According to r2SCAN, Ba$_{4}$SrAu$_{5}$ intermetallic (space group P4/mmm) has a real part ε$_{1}$ of the complex permittivity for 633 nm light of -2.5 and an imaginary part of the dielectric function at 633 nm of 5.8.
At the r2SCAN level, Fe$_{2}$NiCu intermetallic (space group P4mm) shows a net magnetization of 1.54 μ_B/atom.
According to r2SCAN, NiRh2Pt9 (space group P4/mmm) has a mean Bader basin volume V$_{Bader}$ of Ni of 10.0 Å3, a mean Bader basin volume V$_{Bader}$ of Rh of 13.3 Å3 and a mean Bader basin volume V$_{Bader}$ of Pt of 15.6 Å3.
According to r2SCAN+rVV10 shifted to the HSE06 gap, C$_{6}$H$_{4}$N$_{2}$Se (space group P2$_{1}$/c) has a long-wavelength refractive index of 1.87, an ion-clamped dielectric constant of 3.50, a RI at 589 nm of 1.93, a Δn (long-wavelength limit) of 0.399, a birefringence Δn at 589 nm of 0.442 and a V-number of 23.
According to r2SCAN+rVV10, LiTlIn$_{2}$I$_{4}$ (lithium thallium indium iodide) (space group P2/m) has a nearest-neighbour Li–I distance of 3.12 Å, a nearest-neighbour In–I distance of 3.35 Å and a nearest-neighbour Tl–I distance of 3.38 Å.
At the r2SCAN level, Pd7InBi2Sb2 (space group C2/m) shows a bandwidth of hyperbolic dispersion of 0.00 eV and an average interband ε₂ between 800 and 2500 nm of 52.
At the r2SCAN level, BaPd$_{3}$As$_{2}$ (barium palladium arsenide) (space group C2/m) shows an optical absorption per unit volume of a small spherical particle in water between 400 and 700 nm of 25 μm²/μm³ and an optical absorption per unit volume of a small spherical particle in water between 700 and 1350 nm of 6.9 μm²/μm³.
According to r2SCAN, Fe3Pd4Cu (space group P4/mmm) has an unscreened Drude plasma frequency ħω_p of 6.32 eV, a smallest eigenvalue of the unscreened plasma frequency tensor of 5.85 eV, a quasi-static Q$_{LSPR}$ (−ε$_{1}$/ε$_{2}$) at 633 nm of 0.27, a solar absorptivity of the opaque material of 34 %, a T$_{lum}$ (film thickness 10 nm) of 20 % and a bandwidth of hyperbolic dispersion of 0.00 eV.
At the r2SCAN+U level, MnPdIrO$_{6}$ (manganese palladium iridium oxide) (space group P-31c) shows an elastic stiffness C11 of 255 GPa, an elastic stiffness C12 of 92.5 GPa, an elastic stiffness C13 of 61.0 GPa, an elastic stiffness C33 of 119 GPa, an elastic stiffness C44 of 55.6 GPa and an elastic stiffness C15 of -28.5 GPa.
At the r2SCAN level, Ru$_{2}$AuZn$_{9}$ intermetallic (space group P4/mmm) shows a nearest-neighbour Ru–Zn distance of 2.60 Å, a smallest zinc–zinc separation d$_{min}$ of 2.62 Å and a nearest-neighbour Au–Zn distance of 2.68 Å.
According to r2SCAN, SrIr$_{3}$Cu$_{2}$ intermetallic (space group P6/mmm) has an unscreened Drude plasma frequency ħω_p of 3.39 eV, a smallest eigenvalue of the unscreened plasma frequency tensor of 2.17 eV, a lowest plasmon frequency of 13.55 eV, a quasi-static Q$_{LSPR}$ (−ε$_{1}$/ε$_{2}$) at 633 nm of 0.36, a solar absorptivity of the opaque material of 33 % and a T$_{lum}$ (film thickness 10 nm) of 18 %.
At the r2SCAN+rVV10 level, Yb2ZnSe4 (space group Fd-3m) shows a logarithmic volume derivative of the magnetic moment of -0.19 and a bulk modulus of elasticity of 61.6 GPa.
At the r2SCAN+rVV10 level, Cs$_{2}$PuBr$_{4}$F$_{2}$ (space group C2/m) shows a hole mass along the b-axis of 1.6 m_0, a hole effective mass at 29° from the normal to the ab plane of 1.7 m_0 and a hole mass 5° off [10−1] of 3.3 m_0.
According to r2SCAN, Ni5Ru (space group Cmmm) has a worst-axis resistivity scaling figure of merit ρ$_{0}$ × λ of 11.8 ×10⁻¹⁶ Ω m² and a transport spin polarisation of 44 %.
At the r2SCAN level, Sc$_{4}$NiRh$_{2}$ intermetallic (space group R-3m) shows a D(E$_{F}$) of 0.51 per eV per atom.
At the r2SCAN+rVV10 level, VO$_{2}$F (space group Pnma) shows a calculated direct band gap of 2.97 eV.
At the r2SCAN level, AgMnSnSe$_{4}$ (silver manganese tin selenide) (space group Imma) shows a size of the spin moment per manganese atom with spin-orbit interaction included of 3.97 μ_B and a total spin magnetization with SOC of 3.93 μB per formula unit.
According to r2SCAN+U shifted to the HSE06 gap, FeRhF$_{6}$ (iron rhodium fluoride) (space group R-3) has a lowest photon energy with direct absorption coefficient α$_{dir}$ ≥ 1 μm⁻¹ of 3.17 eV, a calculated blueshift of the absorption onset from the bandgap of 0.10 eV, a lowest photon energy with direct absorption coefficient α$_{dir}$ ≥ 10 μm⁻¹ of 3.43 eV, an α at 589 nm (direct transitions only) of 0.00 per μm and a η$_{max}$ of an ideal 0.5 μm thick solar cell (direct transitions only) of 2.9 %.
At the r2SCAN level, Cs$_{4}$RbAu$_{2}$H (cesium rubidium gold hydride) (space group C2/m) shows a nearest-neighbour Cs–H distance of 3.14 Å, a nearest-neighbour Cs–Au distance of 3.60 Å and a nearest-neighbour Rb–Au distance of 3.75 Å.
At the r2SCAN level, SrRuVO$_{6}$ (strontium ruthenium vanadium oxide) (space group P3) shows a largest magnetic moment from the spin density integrated over an atomic sphere of 1.44 μ_B.
At the HSE06 level, BaErCuSe$_{3}$ (barium erbium copper selenide) (space group Cmcm) (remark: 4f levels left out) shows a calculated band gap E$_{g}$ of 1.74 eV.
According to r2SCAN, AuSnAs2 (space group C2/m) has a bandwidth of hyperbolic dispersion of 0.00 eV and an average interband ε₂ between 800 and 2500 nm of 30.
At the r2SCAN level, Sr$_{3}$CaNb$_{2}$O$_{9}$ (strontium calcium niobium oxide) (space group P2$_{1}$/c) shows an atomic volume of 13.8 Å^3/atom.
At the r2SCAN level, HfNbMn$_{2}$ intermetallic (space group I4/mmm) shows a logarithmic volume derivative of the magnetic moment of 0.75 and a bulk modulus of elasticity of 115 GPa.